First-principles data

Within PET-OMAD-S (machine-learned potential), ZnHg6Te7 in R3m is found to have a lowest zone-center optical phonon frequency (negative if imaginary) of 10.57 cm-1.
Within r2SCAN+D3(BJ), CS14 in R-3m (at 6 GPa) is found to have a lowest zone-center optical phonon frequency (negative if imaginary) of 36.32 cm-1.
Within MACE-MPA-0 (machine-learned potential), AuCoGe₂Pt₂ in P6̄m2, no. 187 is found to have a lowest zone-center optical phonon frequency (negative if imaginary) of -90.42 cm-1.
Within DFT (PBEsol), GaMoPt in Cmmm, no. 65 is found to have a lowest zone-center optical phonon frequency (negative if imaginary) of 56.91 cm-1.
Within SevenNet-0 (machine-learned potential), Mg₂N₄TiZr in P2/m, no. 10 is found to have a lowest zone-center optical phonon frequency (negative if imaginary) of -54.00 cm-1.
Al₉CoRuTa in R3, no. 146 was studied in PET-OMat-S (machine-learned potential), where its lowest zone-center optical phonon frequency (negative if imaginary) equals 111.6 cm-1.
Within hybrid DFT (HSE06), Ag₄Ge₃Sr in P4/mmm, no. 123 is found to have a lowest zone-center optical phonon frequency (negative if imaginary) of 50.67 cm-1.
Within rev-vdW-DF2, ordered Ga₀.₅Al₀.₅Te in P6̄m2, no. 187 is found to have a lowest zone-center optical phonon frequency (negative if imaginary) of 15.46 cm-1.
Within hybrid DFT (HSE06), MgAgP in P4/nmm is found to have a lowest zone-center optical phonon frequency (negative if imaginary) of 60.53 cm-1.
Ga4AlAs5 in I-4 was studied in GFN1-xTB (tight binding), where its lowest zone-center optical phonon frequency (negative if imaginary) equals 72.94 cm-1.
Within PET-OMAD-S (machine-learned potential), L12 Pt₃Y in Pm3̄m, no. 221 is found to have a lowest zone-center optical phonon frequency (negative if imaginary) of 121.9 cm-1.
Within PET-OMAD-S (machine-learned potential), LaScAg2Cd2As4 in P3m1 is found to have a lowest zone-center optical phonon frequency (negative if imaginary) of 14.74 cm-1.
Within EAM (force field), Ni₅Pt₃ in P4/mmm, no. 123 is found to have a lowest zone-center optical phonon frequency (negative if imaginary) of 53.01 cm-1.
Within PET-MAD-S 1.6 (machine-learned potential), GeMg₄P₈Sn₃ in P1, no. 1 is found to have a lowest zone-center optical phonon frequency (negative if imaginary) of 64.17 cm-1.
BaLaO₆Ru₂ in P4/mmm, no. 123 was studied in PET-OMat-S (machine-learned potential), where its lowest zone-center optical phonon frequency (negative if imaginary) equals -45.49 cm-1.
NbTlZn₂ in P4/mmm, no. 123 was studied in PET-MAD-S 1.6 (machine-learned potential), where its lowest zone-center optical phonon frequency (negative if imaginary) equals 99.34 cm-1.
Within DFT (r2SCAN), Bi₂O₆U in P3̄m1, no. 164 ((0001) biaxial strain, ε_∥ = +1.5%, ε_⊥ = 0) is found to have a lowest zone-center optical phonon frequency (negative if imaginary) of 56.30 cm-1, a ⟨ε_∞⟩ of 7.048, a zero-frequency electronic refractive index (directional average) of 2.655 and a birefringence (n_e − n_o) of -0.065.
Within MACE-MPA-0 (machine-learned potential), Cu₃Ni₂Ru in Pm, no. 6 is found to have a lowest zone-center optical phonon frequency (negative if imaginary) of 97.89 cm-1.
HfAuGa in P-62m was studied in DFT (PBEsol), where its lowest zone-center optical phonon frequency (negative if imaginary) equals 38.71 cm-1.
Within PET-MAD-S 1.6+D3(BJ) (machine-learned potential), BaBiFTe₂ in C2/m, no. 12 is found to have a lowest zone-center optical phonon frequency (negative if imaginary) of 10.51 cm-1.
Al₈Nb in I4/mmm, no. 139 was studied in optPBE-vdW, where its lowest zone-center optical phonon frequency (negative if imaginary) equals 87.04 cm-1.
Within MACE-MPA-0 (machine-learned potential), Cu₂Se₂SnTe in Imm2, no. 44 is found to have a lowest zone-center optical phonon frequency (negative if imaginary) of 54.23 cm-1.
Within MACE-MPA-0 (machine-learned potential), Co₆Cu₅Ga in Cmmm, no. 65 is found to have a lowest zone-center optical phonon frequency (negative if imaginary) of 115.3 cm-1.
Within MACE-MPA-0 (machine-learned potential), BiMgPb₂Sb in Cmc2₁, no. 36 is found to have a lowest zone-center optical phonon frequency (negative if imaginary) of 22.37 cm-1.
CuMg₄Pd₃ in R3̄m, no. 166 was studied in PET-OMat-S (machine-learned potential), where its lowest zone-center optical phonon frequency (negative if imaginary) equals 76.53 cm-1.
Within SevenNet-l3i5 (machine-learned potential), Co₅Mo₃ in P4/mmm, no. 123 (remark: not the ground state; doubtful: it relaxed to a cell whose proportions differ from the given one's by over 8%) is found to have a lowest zone-center optical phonon frequency (negative if imaginary) of 63.53 cm-1.
Within PET-OMat-S+D3(BJ) (machine-learned potential), Ga₂S₅Sb₂Se in C2, no. 5 is found to have a lowest zone-center optical phonon frequency (negative if imaginary) of 32.11 cm-1.
Within PET-OMAD-S (machine-learned potential), Ge₂TiV in Pmm2, no. 25 is found to have a lowest zone-center optical phonon frequency (negative if imaginary) of 91.36 cm-1.
Within MACE-MPA-0 (machine-learned potential), Cu₈Ru in I4/mmm, no. 139 is found to have a lowest zone-center optical phonon frequency (negative if imaginary) of 122.5 cm-1.
AlAu₅P in P4/mmm, no. 123 was studied in DFT (PBEsol), where its lowest zone-center optical phonon frequency (negative if imaginary) equals 38.89 cm-1.
AlAu₆Zr in P4/mmm, no. 123 was studied in EAM (force field) (remark: doubtful: it relaxed to a cell whose proportions differ from the given one's by over 8%), where its lowest zone-center optical phonon frequency (negative if imaginary) equals 50.11 cm-1.
H₁₂O₉TeZn in R3, no. 146 was studied in MACE-MPA-0 (machine-learned potential), where its lowest zone-center optical phonon frequency (negative if imaginary) equals 85.67 cm-1.